First-principles data

| Crystal | Space group | Case | Method | Thermoelectric power (TEP) at 600 K with doping of 1e+18 per cubic centimetre [μV K⁻¹] | Thermoelectric power (TEP) at 600 K with doping of 1e+19 per cubic centimetre [μV K⁻¹] | Thermoelectric power (TEP) at 600 K with doping of 1e+20 per cubic centimetre [μV K⁻¹] |
|---|---|---|---|---|---|---|
| Zn2AlAsO6 | C2/c, No. 15 | electrons as charge carriers | r²SCAN with spin–orbit coupling | -436 | -244 | -88 |